Computed values

Compound, Space group, Theory, Average imaginary part of the interband relative permittivity (800–2500 nm)
Nb3AuC, Cmcm, r²SCAN, 44
SrCu2GaSi, Imm2, r²SCAN, 20
NaBaRh4P4, Cmmm, r²SCAN, 20
YRh4ZnIn2, P4/mmm, r²SCAN, 25
ZrNi6Ga, P4/mmm, r²SCAN, 41
Y2Fe3Co, R-3m, r²SCAN, 39
Ti2VPdN, P4/mmm, r²SCAN, 30
Mg2RhGe2, P4/mbm, r²SCAN, 8.9
YSc3, Imm2, r²SCAN, 26
Hf5ZnSb3, P63/mcm, r²SCAN, 39
Sr3Au9Ga2, Immm, r²SCAN, 44
Sc2MgCu3, P-3m1, r²SCAN, 28
Ba2Ga3Sn, Fmmm, r²SCAN, 18
Sc6Sb3TeSe2, C2/m, r²SCAN, 6.5
Ac4IrBr5, Immm, r2SCAN+rVV10, 6.1
Ni2Al5, P63/mmc, r²SCAN, 46
Zr8C5, R-3m, r²SCAN, 28
Zr2FeRu, P4/mmm, r²SCAN, 37
La2PtSe, R-3m, r2SCAN+rVV10, 19
RhPtP, Pcca, r²SCAN, 25
Zr2Pd9Ga, P4/mmm, r²SCAN, 20
Y4Ag2InAl, R-3m, r²SCAN, 30
ScAlB4, Cmmm, r²SCAN, 27
Sr2PdGaN, P21/m, r²SCAN, 17
NbVRu, P4/nmm, r²SCAN, 51
LaPtSnH2, P63/mmc, r²SCAN, 20
Ti4Ge2CN, P-3m1, r²SCAN, 29
Sc8C3ON3, R-3m, r²SCAN, 14
HfZrIn2, P4/mmm, r²SCAN, 18
BaCa2Pt9, R-3m, r²SCAN, 46
Sc4Ga2S, C2/m, r²SCAN, 29
ErNiB4, Pbam, r²SCAN, 27